DFT results

Crystal  Symmetry  observed  Method  Shear modulus [GPa]  Young's modulus [GPa]  Poisson ratio  Density [g/cm³]  Hydrostatic bulk modulus [GPa]  Universal anisotropy index
orthorhombic Nb2CuSi2  Immm  -  DFT (r2SCAN)  111  281  0.26  7.00  197  0.21
monoclinic Sn6Te3Se2S  C2/m  -  r2SCAN+rVV10  31.4  78.3  0.25  6.20  51.5  2.2
Sc6FeRh5  Immm  -  DFT (r2SCAN)  65.9  171  0.30  7.13  141  0.16
C3H14AgClN6OS3  P-1  -  r2SCAN+rVV10  8.0  20.8  0.30  2.06  15.1  2.0
tetragonal Cr2As  P4/nmm  density 7.04 g/cm³  DFT (r2SCAN)  47.0  119  0.26  6.36  82.4  0.11
trigonal Ca3P6O6N8  P-3  -  DFT (r2SCAN)  41.1  108  0.31  3.24  94.4  2.3
tetragonal Pd7InS2  I4/mmm  -  DFT (r2SCAN)  34.6  96.2  0.39  9.64  148  0.16
Hf3AlO  Cmcm  -  DFT (r2SCAN)  87.7  222  0.27  11.7  159  0.69
hexagonal LaY3  P63/mmc  -  DFT (r2SCAN)  23.4  57.6  0.23  4.77  35.8  0.10
monoclinic Cd2ZnTe3  Cc  -  r2SCAN+rVV10  16.7  44.6  0.34  5.77  45.6  0.88
monoclinic Y2IrGa2  C2/m  -  DFT (r2SCAN)  44.8  116  0.29  8.02  93.2  0.51
SrAs2Se4  P1  -  r2SCAN+rVV10  9.0  23.7  0.32  4.60  22.0  4.2